{"formula": "Ti₂Ir₆B", "sg": "Fm3̄m", "xc": "DFT-PBE", "net magnetization [μB/atom]": 0.00}
{"formula": "Ag₂Au₄S₃", "sg": "P3̄m1", "xc": "r2SCAN+rVV10", "ΔE_f [eV atom⁻¹]": -0.03}
{"formula": "alpha-GeS", "xc": "rev-vdW-DF2", "net magnetization [μB/atom]": 0.00}
{"formula": "GdCu2I5", "sg": "C2/c", "xc": "DFT (r2SCAN)", "calculated density [g/cc]": 5.44, "decomposition energy ΔE_d (compound minus competing phases) [meV per atom]": 28, "crystal binding energy relative to isolated atoms [eV atom⁻¹]": 3.15}
{"formula": "Heusler Co₂VSi", "xc": "DFT (r2SCAN)", "DOS at E_F [per eV per atom]": 0.668}
{"formula": "KCuFe2Se4", "sg": "P2/c", "xc": "DFT (r2SCAN)", "maximum atomic magnetic moment μ_max [μB]": 3.30, "magnetization [T]": 0.00, "energy of the lowest non-ferromagnetic order relative to the ferromagnetic state [meV per magnetic atom]": -377.2}
{"formula": "VSbO₄", "sg": "I4₁md", "xc": "hybrid DFT (HSE06)", "calculated VBM–CBM gap [eV]": 1.70}
{"formula": "CsMoF₄", "sg": "P6̄2m", "xc": "DFT (r2SCAN)", "ΔE_f [eV atom⁻¹]": -2.79}
{"formula": "Tm₄Nb₂O₁₁", "sg": "P1̄", "xc": "DFT-PBE", "ΔE_f [eV atom⁻¹]": -3.29}
{"formula": "PbNi₃O₆", "sg": "P1̄", "xc": "r2SCAN+U", "maximum atomic magnetic moment μ_max [μB]": 1.88, "magnetization [T]": 0.00, "energy of the lowest non-ferromagnetic order relative to the ferromagnetic state [meV per magnetic atom]": -91}
{"formula": "Mg₄Ni₆SiP", "sg": "R3̄m", "xc": "PBEsol, quasi-harmonic to first order", "average linear thermal expansion coefficient at 300 K (PBEsol) [×10⁻⁶ K⁻¹]": 12.2, "average α_L (PBEsol, 300–1000 K) [×10⁻⁶ K⁻¹]": 13.3, "mode-averaged Grüneisen parameter at 300 K calculated with the PBEsol functional": 1.71}
{"formula": "Ba₂GaNbO₆", "sg": "Fm3̄m", "xc": "DFT (r2SCAN)", "net magnetization [μB/atom]": 0.00}
{"formula": "SrCrF₄", "sg": "I4/mcm", "xc": "r2SCAN+U fit to orders", "magnon bandwidth from energy mapping [meV]": 2, "θ_CW (fit to energies of magnetic configurations) [K]": 8, "spin-wave stiffness constant from a fit to the energies of magnetic configurations [meV Å²]": 2}
{"formula": "KCl3", "sg": "C2/m", "xc": "DFT (r2SCAN)", "calculated density [g/cc]": 1.78, "decomposition energy ΔE_d (compound minus competing phases) [meV per atom]": 32, "crystal binding energy relative to isolated atoms [eV atom⁻¹]": 2.35}
{"formula": "Cs₂TeAt₆", "sg": "Fm3̄m", "xc": "DFT (r2SCAN)", "calculated VBM–CBM gap [eV]": 0.91}
{"formula": "Na₂CuF₅", "sg": "P4/m", "xc": "DFT (r2SCAN)", "net magnetization [μB/atom]": 0.00}